When LaMg<sub>2</sub>Ni<sub>9</sub> (space group R-3m, No. 166) is calculated with r²SCAN, the highest mode slope is 5.6 cm-1/GPa, the highest mode Gruneisen parameter is 2.41, the least Gruneisen parameter of modes from 50 cm-1 is 0.0 and the bulk modulus is 140 GPa.

We ran r²SCAN on LaNi<sub>2</sub>In (space group Pmma, No. 51) and found that its mean on site force constant (La) is 92 N/m, its mean on site force constant (Ni) is 87 N/m and its mean on site force constant (In) is 95 N/m.

When CaFe<sub>4</sub>(PO<sub>4</sub>)<sub>4</sub> (space group P1, No. 1) is calculated with HSE06, the electronic permittivity is 2.60, the refractive index is 1.61, the birefringence is 0.060, the reflectance below the gap is 0.055 and the electronic polarisability is 31.9 Å³ per formula unit.

We ran r2SCAN+rVV10 on AgAuS<sub>2</sub> (space group C2/m, No. 12) (at 600 K) and found that its median speed (heat carriers along the worst direction) is 0.87 km/s and its median lifetime (heat carriers along the worst direction) is 4.2 ps.

We ran r²SCAN on calcium ferrite-type SrSc<sub>2</sub>O<sub>4</sub> (at 300 K) and found that its lattice thermal conductivity within one 100 nm grain (a) is 3.4 W/(m K), its lattice thermal conductivity within one 100 nm grain (b) is 8.8 W/(m K) and its lattice thermal conductivity within one 100 nm grain (c) is 3.1 W/(m K).

When ScIn<sub>3</sub>S<sub>6</sub> (space group R3, No. 146) is calculated with r²SCAN, the strongest infrared line is 257 cm-1, the strongest infrared line's intensity is 2901 km/mol, the total infrared intensity is 6482 km/mol and the highest polar longitudinal frequency is 360 cm-1.

When NaVSi<sub>2</sub>O<sub>6</sub> (space group C2/c, No. 15) (at 600 K) is calculated with r2SCAN+U, the lattice thermal conductivity within one 100 nm grain (a) is 3.1 W/(m K), the lattice thermal conductivity within one 100 nm grain (b) is 2.9 W/(m K) and the lattice thermal conductivity within one 100 nm grain (c) is 5.2 W/(m K).

When electrons in Mg2Al2Te2Se3 (space group P-3m1) is calculated with r2SCAN+SOC, the highest power factor over relaxation time (300 K) is 13 ×10¹⁰ W/(m K² s), the highest power factor over relaxation time (600 K) is 34 ×10¹⁰ W/(m K² s) and the highest power factor over relaxation time (900 K) is 60 ×10¹⁰ W/(m K² s).

When RhSiTe (space group P21/c) is calculated with r2SCAN+SOC (remark: The undoped crystal's own electrons and holes change the coefficient by 10 μV/K or more up to 10¹⁸ per cm³ at 600 K and up to 10¹⁹ at 900 K, and the second set's often at heavier doping and lower temperature too. Those values hang on the gap, and on giving electrons and holes the same relaxation time. r2SCAN usually makes a gap too narrow. HSE06 gives these bands a gap of 0.95 eV), the undoped conductivity over relaxation time (300 K) is 1.1e-05 ×10¹⁸ per Ω m s, the undoped conductivity over relaxation time (600 K) is 0.019 ×10¹⁸ per Ω m s and the undoped conductivity over relaxation time (900 K) is 0.32 ×10¹⁸ per Ω m s.

We ran HSE06+SOC on hole carriers in PdSnS<sub>3</sub> (space group C2/m, No. 12) and found that its highest power factor over relaxation time (300 K) is 4.6 ×10¹⁰ W/(m K² s), its highest power factor over relaxation time (600 K) is 9.6 ×10¹⁰ W/(m K² s) and its highest power factor over relaxation time (900 K) is 15 ×10¹⁰ W/(m K² s).

We ran PBEsol on Ni<sub>8</sub>Ge (space group I4/mmm, No. 139) and found that its resistivity at 300 K is 5.0 μΩ cm.

We ran r²SCAN on Bi<sub>2</sub>TeO<sub>6</sub> (space group P2<sub>1</sub>/c, No. 14) and found that its electronic permittivity is 4.17, its ionic permittivity is 9.97, its refractive index is 2.04, its birefringence is 0.115, its reflectance below the gap is 0.117 and its electronic polarisability is 17.9 Å³ per formula unit.

When Si2BP (space group I-42d) (at 300 K) is calculated with r²SCAN, the lattice thermal conductivity within one 100 nm grain (a) is 44 W/(m K), the lattice thermal conductivity within one 100 nm grain (b) is 44 W/(m K) and the lattice thermal conductivity within one 100 nm grain (c) is 37 W/(m K).

We ran r2SCAN+rVV10 and r2SCAN on K<sub>2</sub>C<sub>6</sub>O<sub>4</sub>Br<sub>2</sub>·2H<sub>2</sub>O (space group P2<sub>1</sub>/c, No. 14) and found that its strongest infrared line is 3351 cm-1, its strongest infrared line's intensity is 4484 km/mol, its total infrared intensity is 13242 km/mol and its highest polar longitudinal frequency is 3685 cm-1.

We ran r2SCAN+SOC on hole carriers in anatase TiO<sub>2</sub> and found that its Seebeck coefficient at 600 K (doping 1e+18 per cm³) is 786 μV/K, its Seebeck coefficient at 600 K (doping 1e+19 per cm³) is 588 μV/K, its Seebeck coefficient at 600 K (doping 1e+20 per cm³) is 391 μV/K and its Seebeck coefficient at 600 K (doping 1e+21 per cm³) is 208 μV/K.

We ran r²SCAN on CaCuGeO4·H2O (space group P21/c) and found that its isochoric specific heat at 298 K is 0.625 J/(g K).